Crystal & Space group & Case & Functional & Remark & EA [eV] \\
\hline
hexagonal SrCuBi(11-20) surface & P6$_3$/mmc & slab thickness = 4.6 Å & DFT-HSE06 & - & 2.71 \\
Fr5Br2I3 & C2/m & (110) surface, 20.3 Å film & DFT-HSE06 & - & 1.57 \\
orthorhombic RbInPo(110) surface & Cmcm & slab thickness = 8.9 Å & DFT-HSE06 & - & 3.62 \\
tetragonal AgBiSTe(100) surface & P4/nmm & slab thickness = 4.7 Å & r²SCAN+SOC & - & 4.73 \\
trigonal CdGeTeO$_6$(11-20) surface & P312 & slab thickness = 5.1 Å & DFT-PBEsol & - & 6.17 \\
AgGaP2S6 & C2 & sheet, 1 layer & N12-SX & - & 3.91 \\
monoclinic CaTlBr$_3$ & P2$_1$/m & atomically thin sheet, layer number N = 1 & TASK & - & 1.26 \\
SrCaGe & P4/nmm & (100) surface, 22.0 Å film & TASK & - & 1.26 \\
hexagonal CaZnOS(11-20) surface & P6$_3$mc & slab thickness = 3.7 Å & DFT-HSE06 & - & 2.03 \\
orthorhombic BaO$_6$Cl$_2$(010) surface & Fdd2 & slab thickness = 13.3 Å & SCAN+rVV10 & - & 1.59 \\
MgCuAs & P63mc & (11-20) surface, 4.1 Å film & DFT-r2SCAN & - & 3.83 \\
orthorhombic Ba$_2$MgAs$_2$(100) surface & Cmc2$_1$ & slab thickness = 9.1 Å & DFT-r2SCAN & - & 2.46 \\
orthorhombic KHS(100) surface & Cmcm & slab thickness = 9.3 Å & DFT-r2SCAN & - & 0.98 \\
monoclinic Cd$_3$Zn$_2$S$_5$(100) surface & C2 & slab thickness = 8.9 Å & DFT-PBEsol & - & 4.68 \\
CsCl-type CsH(110) surface & Pm-3m & slab thickness = 7.9 Å & DFT-HSE06 & doubtful: the cell, or its vacuum, may be too small for this result & 0.65 \\
Cu$_2$SnCl$_6$ & - & substitutional gold impurity at the copper site in a sheet, 1/8 substitution & DFT-HSE06 & - & 4.57 \\
caesium magnesium bromide & P63/mmc & (10-10) face, 19.6 Å thick & MS-PBEl & - & 0.98 \\
BaZrF6 & Cmme & (110) surface, 9.5 Å film & DFT-HSE06 & - & 1.26 \\
trigonal In$_2$Ga$_2$AsSb$_3$(11-20) surface & P3m1 & slab thickness = 4.4 Å & DFT-HSE06 & - & 3.49 \\
orthorhombic Sr$_2$BeP$_2$(100) surface & Cmc2$_1$ & slab thickness = 7.9 Å & DFT-HSE06 & - & 2.71 \\
MgSbSe2I & C2/m & (010) surface, 4.0 Å film & DFT (LDA) & - & 4.03 \\
trigonal Ca$_2$SnTe$_3$(11-20) surface & P-3m1 & slab thickness = 13.4 Å & DFT-HSE06 & - & 2.87 \\
W4MoS7Se3 & Cm & sheet, 1 layer & r²SCAN+D3(BJ) & doubtful & 4.02 \\
scheelite RbReO$_4$(001) surface & - & slab thickness = 16.2 Å & BEEF-vdW & - & 3.43 \\
rhombohedral Bi$_2$S$_2$Se & R-3m & atomically thin sheet, 2-layer slab & r²SCAN+D4 & - & 5.21 \\
hexagonal CaAuAs(11-20) surface & P6$_3$mc & slab thickness = 6.6 Å & TM & - & 3.26 \\
Ti2Pd2GaBi & I-42d & (110) surface, 4.3 Å film & TASK & - & 3.83 \\
tetragonal PaCl$_4$(001) surface & I4$_1$/amd & slab thickness = 9.4 Å & HISS & - & 3.58 \\
(010)-oriented ordered In0.2Ga0.2Al0.6Sb surface & Imm2 & 6.6 Å thick & DFT-r2SCAN & - & 4.72 \\
Tl4ZrTe4 & C2/m & (110) surface, 4.0 Å film & DFT (LDA) & - & 4.13 \\
tetragonal Al$_2$SbBi(110) surface & I-42d & slab thickness = 8.8 Å & vdW-DF2 & - & 3.80 \\
tetragonal Rb$_2$NiBr$_4$Cl$_2$(101) surface & I4/mmm & slab thickness = 5.8 Å & SG4 & - & 5.39 \\